Q: What does r2SCAN+D3(BJ) give for ScGeTe3 [P-31m] (with the lattice vectors of ScSiTe3) (remark: without LO-TO splitting)?
A: The highest Γ-point phonon frequency is 300 1/cm.

Task: estimate the DFT-r2SCAN result for ScLuLa6O2 [Fm-3m] (+0.5% equibiaxial strain in (001)).
Answer: DOS near E_F (about ±0.2 eV) 0.835 states/eV per atom, strain-induced change in total energy 0.389 meV per atom and avg. in-plane stress (+ = tension) 0.456 GPa

Task: estimate the DFT-r2SCAN result for SnGeSi4 [P3m1].
Answer: calculated VBM–CBM gap 0.00 eV

Task: estimate the DFT-r2SCAN result for Lu2OSeF2 [R-3m] (-2% equibiaxial strain in (11-20)) (remark: without LO-TO splitting).
Answer: highest Γ-point phonon frequency 563 1/cm

Task: estimate the DFT (LDA) result for PtS-type platinous oxide.
Answer: calculated VBM–CBM gap 0.00 eV
Experiment gives PtO (phase not stated) a band gap of 1.3 eV (anodic passive film on the metal).

Task: estimate the HSE12s+SOC result for ZrNi2Ge2 [I4/mmm].
Answer: average volume per atom 14.5 Å3/atom

Task: estimate the rVV10 result for ReSnS4 [R3m].
Answer: DOS near E_F (about ±0.2 eV) 0.408 states/eV per atom

Task: estimate the OFR2 result for full-Heusler SnPd2Lu (with the lattice vectors of ScPd2Sn).
Answer: DOS near E_F (about ±0.2 eV) 0.418 states/eV per atom and ⟨v_F⟩ 5.722 10⁵ m/s